formula  space group  system  method  remark  defect formation energy [eV]
GaMg3  Pmmn, no. 59  V_Mg⁰ center (site 1 of 2), 32-atom host supercell, Ga-rich regime  DFT-LDA  doubtful: it includes the strain energy of another functional's geometry  -0.08
Zn2CuIrBa4  P-6m2, no. 187  V_Cu⁰ center, 32-atom supercell, referenced to the pure elements  r2SCAN meta-GGA  -  0.52
La6SiP2S3  C2/m, no. 12  V_P⁰ center, 36-atom supercell, referenced to the pure elements  HSE06 hybrid DFT  doubtful: it includes the strain energy of another functional's geometry  4.16
V5Ta5Si6  Amm2, no. 38  N_i⁰ center, 32-atom supercell, referenced to the pure elements  optB88-vdW  doubtful: it includes the strain energy of another functional's geometry  -3.94
Al6Ni3CoRu2  P3m1, no. 156  V_Co⁰ center, 48-atom supercell, referenced to the pure elements  optB86b-vdW  doubtful: it includes the strain energy of another functional's geometry  1.31
Mo3TiS7Se  Pm, no. 6  S_Mo⁰ center (next to 5 S and 1 Se), 24-atom supercell, referenced to the pure elements  MACE-MPA-0 (machine-learned potential)  doubtful: it includes the strain energy of another functional's geometry  5.27
In4SbSe3  I4/mmm, no. 139  V_In⁰ center (next to 2 Sb and 4 Se), 32-atom supercell, referenced to the pure elements  HSE06 hybrid DFT  doubtful: it includes the strain energy of another functional's geometry  0.45
Rb2Te5  C2/m, no. 12  V_Te⁰ center (3-fold site), 28-atom host supercell, Rb-rich regime  rev-vdW-DF2  -  -0.18
Zr2HfS4Se2  P-3m1, no. 164  S_Se⁰ center, 36-atom supercell, referenced to the pure elements  rVV10  -  -0.59
V2LaSi2C  P4/mmm, no. 123  Si_i⁰ center, 24-atom supercell, referenced to the pure elements  HSE06 hybrid DFT  doubtful: it includes the strain energy of another functional's geometry  4.69
Ca2Au3Zn4Al  P-4m2  neutral Al-on-Au antisite (5-fold site), 30-atom cell, from the pure elements  GGA-PBEsol  -  1.06
Rh5Mo3  Amm2, no. 38  Rh_Mo⁰ center (site 3 of 3), 32-atom host supercell, Rh-rich regime  SevenNet-l3i5 (machine-learned potential)  -  -0.31
Mg3CdSe4  P-43m  neutral Cd-on-Mg antisite, 32-atom cell, from the pure elements  r2SCAN meta-GGA  -  1.42
RbBrCl2  R-3m  neutral Br-on-Cl antisite, 48-atom cell, from the pure elements  r2SCAN+D3(BJ)  doubtful: it includes the strain energy of another functional's geometry  0.16
OsO2Cl2  -  neutral Os-on-Cl antisite in a sheet, 20-atom cell, from the pure elements  DFT-LDA  doubtful: it includes the strain energy of another functional's geometry  4.80
Ti4CO5  P-1  neutral O vacancy (site 1 of 3), 30-atom cell, from the pure elements  r2SCAN meta-GGA  -  5.64
BiMgO3  R-3, no. 148  H_i⁰ center, 70-atom supercell, referenced to the pure elements  r2SCAN+D3(BJ)-ATM  -  -0.76
VNaRb2F6  Fm-3m, no. 225  Vac_F⁰ center, 30-atom supercell, referenced to the pure elements  HSE06 hybrid DFT  doubtful: it includes the strain energy of another functional's geometry  6.01
MgHgZn4S6  P3m1  neutral Mg-on-Zn antisite (site 1 of 4), 36-atom cell, from the pure elements  GGA-PBEsol  -  -1.20
Zn5Hg2Se2Te5  P1, no. 1  V_Se⁰ center (next to 1 Hg and 3 Zn), 28-atom supercell, referenced to the pure elements  AM05  doubtful: it includes the strain energy of another functional's geometry  1.93
AlCu2Pt4Ru  P4/mmm, no. 123  V_Cu⁰ center (next to 8 Pt and 4 Ru), 32-atom supercell, referenced to the pure elements  r2SCAN meta-GGA  -  1.41
Sc6NiGa2  P-62m  neutral Sc interstitial, 27-atom cell, from the pure elements  r2SCAN meta-GGA  doubtful: a missing or small moment may come from starting with too little spin, or none  1.81
Ba2SeTe  P4/mmm, no. 123  V_Ba⁰ center (next to 4 Se and 2 Te), 32-atom supercell, referenced to the pure elements  r2SCAN+rVV10  -  7.34
GaHf2C  R-3m, no. 166  V_Hf⁰ center, 28-atom supercell, referenced to the pure elements  PET-OMat-S (machine-learned potential)  -  4.63
Al5Ni2Pt2Ru  P4mm, no. 99  Pt_Ni⁰ center (14-fold site), 40-atom supercell, referenced to the pure elements  r2SCAN meta-GGA  -  -0.81
AgSn2TeSe3  R-3m  neutral Sn-on-Te antisite, 28-atom cell, from the pure elements  SCAN+rVV10  doubtful: it includes the strain energy of another functional's geometry  0.57
Al2Ga2P3As  P1, no. 1  P_As⁰ center (next to 2 Al and 2 Ga), 32-atom supercell, referenced to the pure elements  r2SCAN meta-GGA  -  -0.22
MgBa2B2S6  C2/m, no. 12  Ba_i⁰ center, 33-atom supercell, referenced to the pure elements  PET-OMat-S (machine-learned potential)  -  -0.20
GaInB2N4  I-42m, no. 121  V_In⁰ center, 32-atom supercell, referenced to the pure elements  r2SCAN+rVV10  doubtful: it includes the strain energy of another functional's geometry  3.30
GaZnNO  Pmc21, no. 26  Ga_Zn⁰ center, 32-atom supercell, referenced to the pure elements  AM05  doubtful: it includes the strain energy of another functional's geometry  0.46
PuNi2Si2  I4/mmm  neutral Pu-on-Ni antisite, 40-atom cell, from the pure elements  MACE-MPA-0 (machine-learned potential)  -  2.46
Ge9Si7  R3m, no. 160  V_Ge⁰ center (site 6 of 9), 48-atom host supercell, Ge-rich regime  PET-MAD-S 1.6 (machine-learned potential)  -  2.61